PBEsol gives Y$_3$GdC$_8$ [Immm] a density ρ of 5.299 g cm⁻³, a ⟨d$_{NN}$⟩ of 1.678 Å, a cell parameter a of 5.140 Å, a b lattice parameter of 6.166 Å, a lattice parameter c of 10.28 Å and an average distance d$_{avg}$ from Y to the 10 nearest atoms of 2.606 Å.
r2SCAN predicts that RhIrSr$_2$O$_8$ [C2] has a density ρ of 5.615 g cm⁻³, a ⟨d$_{NN}$⟩ of 1.985 Å, a cell parameter a of 5.414 Å, a lattice parameter c of 4.973 Å, an interaxial angle β in the conventional cell of 92.46 deg and an average distance d$_{avg}$ from Rh to the 6 nearest atoms of 1.936 Å.
r²SCAN+D3(BJ) gives Pt$_2$Zr$_2$S$_6$TeSe [Cm] a density ρ of 6.057 g cm⁻³, a ⟨d$_{NN}$⟩ of 2.516 Å, a cell parameter a of 23.63 Å, a b lattice parameter of 3.677 Å, a lattice parameter c of 6.367 Å and an interaxial angle β in the conventional cell of 105.6 deg.
r2SCAN predicts that HfCa$_6$Se$_5$S$_3$ [Fmm2] has a density ρ of 3.852 g cm⁻³, a ⟨d$_{NN}$⟩ of 2.768 Å, a cell parameter a of 11.54 Å, a b lattice parameter of 11.70 Å, a lattice parameter c of 11.63 Å and an average distance d$_{avg}$ from S to the 5 nearest atoms of 2.839 Å.
r²SCAN+rVV10 predicts that Mo4TeS7 [R3m] has a density ρ of 5.297 g cm⁻³, a ⟨d$_{NN}$⟩ of 2.431 Å, a cell parameter a of 6.426 Å, a lattice parameter c of 19.35 Å, an average distance d$_{avg}$ from S to the 3 nearest atoms of 2.408 Å and an average distance d$_{avg}$ from Te to the 3 nearest atoms of 2.700 Å.
r2SCAN gives V$_2$Nb$_2$Zr$_3$HfN$_8$ [P1] a density ρ of 8.002 g cm⁻³, a ⟨d$_{NN}$⟩ of 2.125 Å, a cell parameter a of 5.402 Å, a b lattice parameter of 6.278 Å, a lattice parameter c of 6.372 Å and an average distance d$_{avg}$ from Hf to the 6 nearest atoms of 2.209 Å.
r2SCAN predicts that WMoZr$_8$Ge$_6$ [I$\bar{4}$2m] has a density ρ of 8.126 g cm⁻³, a ⟨d$_{NN}$⟩ of 2.732 Å, a cell parameter a of 10.55 Å, a lattice parameter c of 5.310 Å, an average distance d$_{avg}$ from Mo to the 6 nearest atoms of 2.664 Å and an average distance d$_{avg}$ from W to the 6 nearest atoms of 2.663 Å.
r2SCAN predicts that Au$_4$Sr$_2$Ba$_2$AsP$_3$ [C2] has a density ρ of 7.780 g cm⁻³, a ⟨d$_{NN}$⟩ of 2.731 Å, a cell parameter a of 6.263 Å, a b lattice parameter of 15.29 Å, a lattice parameter c of 6.265 Å and an interaxial angle β in the conventional cell of 90.59 deg.